DFT results

Q: What does PBEsol give for La2InGe2 (space group P4/mbm) (r2SCAN structure)?
A: The ballistic-limit conductance per cross-sectional area, current crossing the (001) plane is 0.407 ×10¹⁵ S/m², the ballistic-limit conductance per cross-sectional area, current crossing the (100) plane is 0.266 ×10¹⁵ S/m², the ballistic-limit conductance per cross-sectional area, current crossing the (110) plane is 0.261 ×10¹⁵ S/m², the ballistic-limit conductance per cross-sectional area, current crossing the (101) plane is 0.390 ×10¹⁵ S/m² and the ballistic-limit conductance per cross-sectional area, current crossing the (111) plane is 0.372 ×10¹⁵ S/m².

Task: estimate the r2SCAN result for a Ga atom (bonded to 4 O; 3.18 Å from the defect) at an O vacancy (charge 0; the missing O was bonded to 2 In and 1 Ga; nearest metals In at 1.6 Å, Ga at 1.9 Å, In at 2.0 Å, Ga at 3.2 Å and Ga at 3.2 Å) in amorphous In-Ga-Zn oxide (In:Ga:Zn = 1:3:2) (remark: such values missed their lab check; a learned potential made the glass; the sign means little, as η is near 1).
Answer: ⁷¹Ga C_Q 14.3 MHz and η (EFG) 0.96

Task: estimate the r2SCAN-D4//ωB97X-D3(BJ) result for the gas-phase reaction SiH2Cl2 + N2H4 → SiHCl2NHNH2 + H2 (remark: the same calculation in ωB97M-V missed its lab check on activation energies).
Answer: enthalpy barrier at 298 K with respect to the free reactants on the singlet potential energy surface 105.9 kJ/mol

Task: estimate the r2SCAN+rVV10//rev-vdW-DF2 result for Co(CH2CHCH2)* on Co/Si-terminated CoSi(100) with Si* preadsorbed at 15.4 nm⁻² (periodic surface cell of 1.17 square nanometres) (remark: the same calculation in rev-vdW-DF2 missed its lab check on clean surfaces; the surface itself rearranges; the layer rearranges into a higher form than its reference, and a lower one may exist; the slab's lower magnetic state isn't used).
Answer: energy of formation from Co(s), CH4(g) and H2(g) 1.94 eV and adsorption energy difference from the bare surface (positive if weaker) -0.85 eV

Task: estimate the HISS result for V_O near the a-HfO2/a-InGaZn4O7 interface (distance to interface 1 = 1.8 Å, in a-HfO2, Hf coordination number 3) (remark: one site in one model; shallow levels aren't counted; the defect moves or rebonds away from this site; a lower structure may be missing).
Answer: most stable charge state over the full E_F range of the a-InGaZn4O7 bandgap 2 e

Task: estimate the rev-vdW-DF2//r2SCAN+rVV10 result for trimethyl(pyrrolidino)silane adsorbed on 4H-SiC(0001), with one OH on each top Si atom (coverage 1.02 per nm², intact) (remark: not checked against measurements; an idealized termination).
Answer: energy of adsorption, negative when adsorption is favorable -0.59 eV

Q: What does RPBE at r2SCAN's lattice give for the (H_i–Vac_Zr) defect complex in ordered Hf0.5Zr0.5O2 (space group #7) (polar orthorhombic phase, Hf and Zr in alternate (001) planes, charge -1, C1 symmetry, local vibrational mode: the highest of 3, mainly a stretch of O-H)?
A: The harmonic frequency ω is 3418 cm-1.

Task: estimate the PBEsol (partly with r2SCAN force constants) + T-matrix and Boltzmann transport result for Co_Al in zinc blende AlAs (defect density 1e20 cm-3, -1 charge state, 3 unpaired spins, electron-phonon scattering not included) (remark: the same calculation in r2SCAN missed its lab check on dopants that give free carriers; the defect's scattering is probably a little low; leaves out scattering by the defect's spin or reorientation).
Answer: 200 K lattice thermal conductivity 76.4 W/(m·K), 400 K lattice thermal conductivity 38.0 W/(m·K) and 600 K lattice thermal conductivity 24.3 W/(m·K)

Q: What does CCSD(T)//ωB97X-D3(BJ) give for the gas-phase dissociation AlH(NMe2) → AlH + NMe2 (remark: not checked against measurements)?
A: The 0 K bond dissociation energy is 2.51 eV.

Q: What does rev-vdW-DF2 give for the reaction Ru(cymene)(chd)(g) + 16 O2(g) → Ru(s) + 16 CO2(g) + 11 H2(g) (chd: 1,3-cyclohexadiene, cymene: p-cymene) (remark: this method missed its lab check, putting depositions too far uphill)?
A: The ΔE_rxn (electronic) is -61.76 eV, the Gibbs free energy of reaction at 200 °C and 1 bar partial pressure of each gas is -68.88 eV, the Gibbs free energy of reaction at 300 °C and 1 bar partial pressure of each gas is -70.03 eV and the Gibbs free energy of reaction at 400 °C and 1 bar partial pressure of each gas is -71.22 eV.

Task: estimate the r2SCAN-D4//ωB97X-D3(BJ) result for the gas-phase dissociative electron attachment e⁻ + HfCl3(StBu) → HfCl2(StBu)⁻ + Cl (remark: not checked against measurements; a ground state's spin is unsure).
Answer: thermochemical onset at 0 K 4.23 eV

Task: estimate the HSE06 on r2SCAN geometries result for an O atom (bonded to 3 In at 2.04 to 2.06 Å) in amorphous In2O3 (defect-free, quenched sample 3) (remark: such values missed their lab check; a learned potential made the glass).
Answer: C_Q(¹⁷O) 5.22 MHz

Q: What does HSE06 at r2SCAN's lattice give for P on N's site in beta-Si3N4 (space group P63/m) (charge +2, C3 symmetry, atom: the defect's P, with 1 N and 3 Si as neighbours)?
A: The Einstein wavenumber ν̃_E in the stiffest direction with the remaining atoms held fixed is 508 cm-1.

Q: What does B2GP-PLYP-D3(BJ)//ωB97X-D3(BJ) give for the gas-phase dissociative electron attachment e⁻ + RhCp(CO)(NMe3) → Rh(CO)(NMe3)⁻ + Cp (remark: not checked against measurements)?
A: The thermochemical onset at 0 K is 2.02 eV.

Q: What does ωB97M-V//ωB97X-D3(BJ) give for the gas-phase dissociation BrF2 → BrF + F (remark: not checked against measurements)?
A: The 0 K bond dissociation energy is 1.27 eV.

Q: What does ωB97M-V//PBE0-D3(BJ) give for the gas-phase reaction ZnH(OiPr) → ZnH2 + Me2CO (remark: not checked against measurements)?
A: The H_TS − H_reactants at 298 K, single step is 129.5 kJ/mol, the single-step barrier height in Gibbs free energy at 298 K and 1 bar is 131 kJ/mol, the single-step barrier height in Gibbs free energy at 500 K and 1 bar is 131 kJ/mol and the single-step barrier height in Gibbs free energy at 700 K and 1 bar is 131 kJ/mol.

Task: estimate the PBEsol on r2SCAN+rVV10 geometries result for a Pca2_1 ZrO2 (100) slab in vacuum (8 cation layers) (polar axis ∥ c, adsorbate-free) (remark: not checked against measurements).
Answer: surface energy per unit area (mean of both faces) 1.46 J m-2, total energy relative to the bulk m-phase (P21/c) 346.1 meV per cation, relative energy of the parent bulk polymorph, referenced to bulk monoclinic P21/c 52.3 meV per cation and absolute electrostatic potential energy difference between the vacuum regions on either side of the slab 0.00 eV

Q: What does rev-vdW-DF2 give for the decomposition of surface-bound CH3CNC to surface-bound CH2CNC and hydrogen adatom on Rh(111) (remark: this method missed its lab check)?
A: The barrier height from the adsorbed reactant to the transition state is 0.57 eV.

Task: estimate the rev-vdW-DF2 result for the reaction Al(CH3)3Br* → Al(CH3)3* + Br* on W(110) (remark: this method puts whole depositions too far uphill; a bond is so stretched that an adsorbate may be little more than its pieces).
Answer: ΔE of reaction with adsorbates at infinite separation 0.06 eV

Q: What does CCSD(T)//ωB97X-D3(BJ) give for the gas-phase dissociative ionization e⁻ + tBuOH → (CH3)2COH + CH3⁺ + 2 e⁻ (parent molecule: tert-butanol)?
A: The thermochemical onset at 0 K is 13.46 eV.

Task: estimate the r2SCAN+rVV10 result for antipolar Pbca-Hf0.5Zr0.5O2 with 18.8% of the host cations replaced by gadolinium and 4.69% of the oxygen sites left vacant to compensate (zero pressure, one Hf13Zr13Gd6O61 SQS) (remark: not checked against measurements; the antipolar phase is strongly distorted; a more distorted form of the stress-free antipolar phase is lower).
Answer: short lattice constant of the pseudocubic cell 5.112 Å, intermediate pseudo-cubic cell parameter 5.159 Å and long-axis lattice parameter of the pseudocubic cell 5.234 Å

Q: What does r2SCAN+rVV10 give for (dimethylamino)trimethylsilane adsorbed on non-crystalline Ta2O5 with 4.7 surface OH groups per square nanometer (1.27 nm² periodic slab model) (remark: not checked against measurements; one patch of a glass that a learned potential made; the slab has a lower form)?
A: The energy change on adsorption of the intact molecule (negative if bound) is -1.34 eV.

Q: What does ωB97M-V//ωB97X-D3(BJ) give for the gas-phase dissociative ionization e⁻ + Nb(OEt)3 → Nb(OEt)2 + OEt⁺ (rearranged) + 2 e⁻ (remark: not checked against measurements)?
A: The thermochemical onset at 0 K is 10.47 eV.

Task: estimate the CCSD(T)//ωB97X-D3(BJ) result for the gas-phase ion-pair formation e⁻ + ZnH(OtBu) → Zn(OtBu)⁺ + H⁻ + e⁻ (remark: not checked against measurements).
Answer: thermochemical onset at 0 K 10.69 eV